According to r2SCAN, a (001)-oriented surface of monoclinic bismuth magnesium sulfide (Bi2MgS4) [C2/m] (S-terminated, with Bi beneath) has a mean surface energy of 0.17 J/m² and a mean tensile surface stress averaged over directions of 0.0 N/m.
At the r2SCAN level, the (101) surface of BaCa3Zn2 [P4mm] (ending in Zn over Zn and BaCa and, on the other side, ending in Ca over Ca and BaCa) shows a mean surface energy of 0.68 J/m² and a mean tensile surface stress averaged over directions of -0.3 N/m.
At the r2SCAN level, a (211)-oriented surface of cubic lanthanum osmium oxide (La4Os6O19) [I23] (O-terminated, with O, Os, Os (out of OsO) and 3 O beneath and, on the other side, terminated by O (out of OsO), with O, LaO3 and OsO beneath) shows a mean surface energy of 1.41 J/m² and a mean tensile surface stress averaged over directions of 1.5 N/m.
According to r2SCAN, the (110) surface of CaAu4Si2 [Cmmm] (ending in Ca over Au and, on the other side, ending in Au over Au and Si) has a mean surface energy of 0.98 J/m² and a mean tensile surface stress averaged over directions of 1.6 N/m.